Simulation summary

- amorphous HfO₂ film surface with an areal OH density of 6.7/nm², (cyclopentadienyl)trimethoxohafnium adsorbed on a full inhibitor layer of aniline (bound by aniline + OH* → C6H6N* + H2O; 4.2 per nm²), less one molecule per cell,, cell footprint 1.19 nm², gas pressure set to 10 Pa: transition-state theory on HSE06-D3(BJ)//r2SCAN+rVV10 (remark: not checked against measurements; it binds more strongly between the inhibitors; one patch of a glass that a learned potential made; rates may be too high at low temperature; with estimated vibrations) log10 of the equilibrium fractional coverage of the molecular (non-dissociated) precursor state at 250 °C, ignoring its reactions -5.0
- Ru(0001) (clean surface), reaction Rh(acac)3 → Rh(acac)2* + acac* (Rh(acac)3 = tris(acetylacetonato)rhodium), lateral cell area: 1.57 nm²: rev-vdW-DF2//r2SCAN+rVV10 (remark: r2SCAN+rVV10 missed its lab check on barriers; from a constrained structure, not a true saddle) E_TS relative to the separated reactants -2.62 eV
- W(110) (clean surface), tris(acetylacetonato)ruthenium adsorbed, cell footprint 1.48 nm², gas pressure set to 10 Pa: transition-state theory on optB88-vdW//r2SCAN+rVV10 (remark: not checked against measurements; crowded by its periodic images; the adsorbed molecule has a nearly broken bond) log10 of the equilibrium fractional coverage of the molecular (non-dissociated) precursor state at 250 °C, ignoring its reactions 0.0
- amorphous Al2O3 with 7.2 OH per nm², reaction [C8H17O3P]H* + MoCl5 → [C8H17O3P]MoCl4* + HCl at a full inhibitor layer of octylphosphonic acid (bound by OctPO3H2 → OctPO3H2*; 4.5 per nm²), less one molecule per cell,, 1.11 nm² cell, gas at 10 Pa: transition-state theory on HSE06-D3(BJ)//r2SCAN+rVV10 (remark: not checked against measurements; from a constrained structure, not a true saddle; one patch of a glass that a learned potential made; the products lie above the transition state; the reference layer relaxed to a lower form; the slab has a lower form; with estimated vibrations) activation energy for reaction out of the adsorbed state from the Arrhenius equation at 400 °C 0.34 eV, common logarithm of the forward reaction rate coefficient (per second, from the adsorbed state) at 400 °C 7.8, log10 of the fraction of impinging molecules that react at 400 °C -1.6
- Mo(110) surface covered by half a monolayer of oxygen on triply coordinated sites in a (2×1) pattern, tricarbonyl(trimethylenemethane)ruthenium adsorbed on a full inhibitor layer of butanethiol (bound by BuSH → C4H9S* + ½ H2; 5.0 per nm²), less one molecule per cell,, cell footprint 1.82 nm², gas pressure set to 10 Pa: transition-state theory on rev-vdW-DF2//r2SCAN+rVV10 (remark: not checked against measurements; the reference layer relaxed to a lower form; with estimated vibrations) log10 of the equilibrium fractional coverage of the molecular (non-dissociated) precursor state at 250 °C, ignoring its reactions -10.8
- amorphous SiO₂ film surface with an areal OH density of 4.1/nm², reaction O-H* + AlH3(NMe3) → O-AlH2(NMe3)* + H2 (AlH3(NMe3) = trihydrido(trimethylamine)aluminium) at a full inhibitor layer of (dimethylamino)trimethylsilane (bound by SiMe3(NMe2) + H* → SiC3H9* + C2H7N; 2.8 per nm²), cell footprint 1.45 nm², gas pressure set to 10 Pa: transition-state theory on HSE06-D3(BJ)//r2SCAN+rVV10 (remark: not checked against measurements; one patch of a glass that a learned potential made; the slab has a lower form; with estimated vibrations) common logarithm of the forward reaction rate coefficient (per second, from the adsorbed state) at 250 °C -0.1
- wurtzite CoO(0001) with 5.7 bridging OH per nm² (a model of cobalt's native oxide), carrying the product of RuCp2 → C10H9Ru* + H* (by C-H scission, and then H2O leaves to the gas, taking the surface's OH with it), H2 adsorbed, 1.40 nm² cell: r2SCAN+rVV10 (remark: the precursor's own reaction is doubtful) d_min(H_molecule–Co_surface) 2.95 Å, Bader net charge of the adsorbate -0.01 e
- clean TiN(100), reaction Ru(tmm)(CO)3 → Ru(tmm)(CO)2* + CO* (Ru(tmm)(CO)3 = tricarbonyl(trimethylenemethane)ruthenium) at a full inhibitor layer of benzoic acid (bound by PhCOOH → C7H5O2* + ½ H2; 5.6 per nm²), less one molecule per cell,, cell footprint 1.78 nm², gas pressure set to 10 Pa: transition-state theory on optB88-vdW//r2SCAN+rVV10 (remark: not checked against measurements; from a constrained structure, not a true saddle; other bonds change too; the final products' energy is unknown; with estimated vibrations) log10(r_net / s⁻¹) per site at 150 °C, competing reactions neglected -47.9, log10(r_net / s⁻¹) per site at 250 °C, competing reactions neglected -39.2, log10(r_net / s⁻¹) per site at 350 °C, competing reactions neglected -33.3
- amorphous Si3N4 with 4.3 NH2 and 4.3 NH per nm², carrying the product of N-H* + Ru(acac)3 → N-Ru(acac)2* + Hacac, reaction Ru(acac)2* + H2 → RuH(acac)* + Hacac, 2.33 nm² cell: r2SCAN+rVV10 (remark: not checked against measurements; its edge-sharing tetrahedra may be unusually reactive; one patch of a glass that a learned potential made; the slab has a lower form) ΔE_rxn (separated reactants → adsorbed products) 0.71 eV, energy of the separated products relative to the separated reactants 1.90 eV, ΔE_des (gaseous product) 1.19 eV
- Cu(111) (clean surface), (1-ethyl-1,4-cyclohexadiene)(ethylbenzene)ruthenium adsorbed on a full inhibitor layer of acetic acid (bound by AcOH → C2H3O2* + ½ H2; 6.7 per nm²), less one molecule per cell,, lateral cell area: 1.48 nm²: rev-vdW-DF2//r2SCAN+rVV10 (remark: not checked against measurements) molecular adsorption energy (negative if bound) -0.58 eV
- Si(100)-(2×1), with one Cl on each dimer atom, reaction Mo(PhEt)2 → Mo(PhEt)* + PhEt (Mo(PhEt)2 = bis(ethylbenzene)molybdenum), 1.18 nm² cell, gas at 10 Pa: transition-state theory on HSE06-D3(BJ)//r2SCAN+rVV10 (remark: r2SCAN+rVV10 missed its lab check on sticking probabilities; a lower path may exist; a structure isn't fully relaxed; an electron probably moves on adsorption; from a constrained structure, not a true saddle; its electronic state is in doubt; with estimated vibrations) log10(r_net / s⁻¹) per site at 150 °C, competing reactions neglected -19.8, log10(r_net / s⁻¹) per site at 250 °C, competing reactions neglected -16.7, log10(r_net / s⁻¹) per site at 350 °C, competing reactions neglected -14.5, log10(r_net / s⁻¹) per site at 450 °C, competing reactions neglected -12.9
- a-Ta₂O₅ (4.7 OH nm⁻²) bearing Mo(cht)(CO)₂* from Mo(cht)(CO)₃ → Mo(cht)(CO)₂* + CO, reaction Mo(cht)(CO)2* + H2 → MoH(CO)2(cht·H)* (with further changes of bonds), cell footprint 1.27 nm², gas pressure set to 10 Pa: transition-state theory on rev-vdW-DF2//r2SCAN+rVV10 (remark: not checked against measurements; a higher saddle may lie on the way; one patch of a glass that a learned potential made; other bonds change too; the product can fall back, so it assumes a further step that takes 1 s; the slab has a lower form) log10(r_net / s⁻¹) per site at 150 °C, competing reactions neglected -18.9, log10(r_net / s⁻¹) per site at 250 °C, competing reactions neglected -17.3, log10(r_net / s⁻¹) per site at 350 °C, competing reactions neglected -16.3, log10(r_net / s⁻¹) per site at 450 °C, competing reactions neglected -15.6